Simulation summary

Task: estimate the DFT-r2SCAN result for the (010) surface of K(H2SO4)(HSO4) [P21/c] (ending in O over half a plane of S2O4, H, H, O and HO).
Answer: outward relaxation of surface O atoms relative to the slab center -0.22 Å

Q: What does r2SCAN+rVV10 give for a (001)-oriented surface of Ge1 Sn1 Te2 [No. 62] (Ge-terminated, with Te beneath)?
A: The outward relaxation of surface Ge atoms relative to the slab center is 0.04 Å.

Q: What does DFT-r2SCAN give for the (10-10) surface of Mg2Rh3Te [P-3m1] (ending in MgRh over RhTe)?
A: The outward relaxation of surface Mg atoms relative to the slab center is -0.01 Å and the outward relaxation of surface Rh atoms relative to the slab center is -0.36 Å.

Task: estimate the DFT-r2SCAN result for a (010)-oriented surface of BaTiO3 (BTO) [No. 20] (terminated by 2 O, with Ba2Ti2O2 beneath).
Answer: outward relaxation of surface O atoms relative to the slab center -0.16 Å

Q: What does DFT-r2SCAN give for a (100)-oriented surface of Si4 Y3 [No. 63] (Si4 Y3-terminated, with Si4 Y3 beneath)?
A: The outward relaxation of surface Y atoms relative to the slab center is -0.09 Å.

Task: estimate the DFT-r2SCAN result for a (10-1)-oriented surface of double perovskite Ca2AlTaO6 (terminated by a half-occupied layer of O, with a half-occupied layer of O, O, Ca2AlTa, O and 2 O beneath).
Answer: outward relaxation of surface O atoms relative to the slab center -0.15 Å

Q: What does DFT-r2SCAN give for a (10-11)-oriented surface of Be5 Zr1 [No. 191] (terminated by a half-occupied layer of Be, with Be and ZrBe2 beneath)?
A: The outward relaxation of surface Be atoms relative to the slab center is -0.12 Å.

Task: estimate the DFT-r2SCAN result for a (001)-oriented surface of beta-molybdenum monoboride (MoB-terminated, with MoB beneath).
Answer: outward relaxation of surface Mo atoms relative to the slab center -0.11 Å and outward relaxation of surface B atoms relative to the slab center -0.04 Å